Simulation summary

formula  space group  theory  result
hexagonal NaLi₂Ru₆O₁₂  P6̄  r²SCAN  ⟨q_Bader⟩(Na) 0.90 e; ⟨q_Bader⟩(Li) 0.91 e; ⟨q_Bader⟩(Ru) 1.64 e; ⟨q_Bader⟩(O) -1.05 e
monoclinic LiGa₂SbO₆  C2/c  r²SCAN  ⟨q_Bader⟩(Li) 0.91 e; ⟨q_Bader⟩(Ga) 1.96 e; ⟨q_Bader⟩(Sb) 3.11 e; ⟨q_Bader⟩(O) -1.32 e
monoclinic TaVIr₂Ge₂  Pm  r²SCAN  ⟨q_Bader⟩(Ta) 1.61 e; ⟨q_Bader⟩(V) 1.30 e; ⟨q_Bader⟩(Ir) -1.57 e; ⟨q_Bader⟩(Ge) 0.11 e
MoPd2Au  R-3m  r²SCAN  ⟨q_Bader⟩(Mo) 0.58 e; ⟨q_Bader⟩(Pd) -0.23 e; ⟨q_Bader⟩(Au) -0.11 e
monoclinic TlPb₂SbO₆  C2/c  r²SCAN  ⟨q_Bader⟩(Tl) 1.65 e; ⟨q_Bader⟩(Pb) 1.40 e; ⟨q_Bader⟩(Sb) 3.02 e; ⟨q_Bader⟩(O) -1.25 e
monoclinic KTeO₂Br  P2₁/m  r²SCAN  ⟨q_Bader⟩(K) 0.86 e; ⟨q_Bader⟩(Te) 2.30 e; ⟨q_Bader⟩(Br) -0.73 e; ⟨q_Bader⟩(O) -1.22 e
Zr2Co15Ni2  R-3m  r²SCAN  ⟨q_Bader⟩(Zr) 1.71 e; ⟨q_Bader⟩(Co) -0.20 e; ⟨q_Bader⟩(Ni) -0.23 e
Tm4Rh7Ge6  Im-3m  r²SCAN  ⟨q_Bader⟩(Tm) 1.71 e; ⟨q_Bader⟩(Rh) -0.77 e; ⟨q_Bader⟩(Ge) -0.24 e